monoclinic ZrO$_{2}$, palladium on the zirconium site (Pd$_{Zr}$), charge -3, spin 1/2, about C1 symmetry, nucleus: Zr with 7 O at 1.96 to 2.31 Å, 3.69 Å from the atom with the most spin
functional: r2SCAN on HSE06 geometries
remark: hardly checked against measurements for such a metal; the isotropic part lacks core polarization; in a test radical the isotropic part was over 25% off the all-electron value
⁹¹Zr anisotropic hyperfine coupling constant b (A∥ = a + 2b): 0.61 MHz